Computed values

monoclinic HfO$_{2}$(001) after fluorination, with 7.6 F atoms/nm² in bridge sites, O atom (bonded to H and C; donating an H bond to O) of intact adsorbed hexafluoroacetylacetone (enol), coverage 0.95 per nm² / r2SCAN ΔSCF on r2SCAN+rVV10 geometries (remark: its lab check passed, but had no case like this; one of several forms of this termination; the surface is metastable, as it has a lower form; at best metastable, as a reacted form is lower) / O 1s core ionization energy (relative to the vacuum level of the surface with no adsorbate, calibrated using one experimental peak) 539.14 eV / E$_{B}$(O 1s) − E$_{B}$(substrate O 1s) 2.70 eV / O 1s core-level shift excluding final-state screening, relative to the same line of the substrate 0.99 eV / O 1s XPS shift due to final-state effects, measured from the substrate's own peak 1.71 eV
α-quartz SiO$_{2}$(10$\bar{1}$0) with 7.6 vicinal silanols per nm², surface O atom (bonded to H and Si, and to Al of the adsorbate; donating an H bond to O; level with the adsorbate-free surface's top heavy atom) beside intact adsorbed AlMe3, coverage 0.76 per nm² / r2SCAN ΔSCF on r2SCAN+rVV10 geometries (remark: its lab check passed, but had no case like this) / O 1s core ionization energy (relative to the vacuum level of the surface with no adsorbate, calibrated using one experimental peak) 538.90 eV / E$_{B}$(O 1s) − E$_{B}$(substrate O 1s) 0.78 eV / O 1s core-level shift excluding final-state screening, relative to the same line of the substrate 0.63 eV / O 1s XPS shift due to final-state effects, measured from the substrate's own peak 0.15 eV